DFT results

| formula | system | theory | remark | isotropic ²⁹Si hyperfine parameter A$_{iso}$ [MHz] | ²⁹Si anisotropic hyperfine parameter b (with A∥ = a + 2b) [MHz] |
|---|---|---|---|---|---|
| 4H-SiC | silicon-site copper, 4H polytype, charge +1, spin 1, on the hexagonal site of Si, about C1 symmetry, nucleus: Si with 4 C at 1.88 to 1.89 Å, 1.88 Å from the atom with the most spin | PBEsol on HSE06 geometries | the isotropic part lacks core polarization | 6.45 | -0.29 |
| Si | zinc–carbon defect pair (Zn$_{\mathrm{Si}}$–C$_{\mathrm{Si}}$), charge 0, spin 1, about C3v symmetry, nucleus: Si with 3 Si at 2.35 Å and 1 Zn at 2.55 Å, with the most spin, mean of 3 alike | r²SCAN on HSE06 geometries | the isotropic part lacks core polarization | -58.8 | -14.1 |